{"formula": "In2TeS (110)", "sg": "Pmn2_1, no. 31", "case": "15.6 Å film", "xc": "AM05", "calculated smallest direct gap [eV]": 1.055}
{"formula": "Sr2ZnTe2F2", "sg": "P-4m2, no. 115", "case": "chlorine dopant on a fluorine site (site 2 of 2), 1 in 8", "xc": "DFT-r2SCAN", "substitution energy [eV]": 2.93}
{"formula": "BaCo2Ga5", "sg": "Immm, no. 71", "xc": "DFT-HSE06", "calculated band gap [eV]": 0.00}
{"formula": "Zr6SiSb2 (10-10)", "sg": "P-62m, no. 189", "case": "19.5 Å film", "xc": "r²SCAN+SOC", "remark": "doubtful: it includes the strain energy of another functional's geometry", "surface energy [J/m2]": 1.53}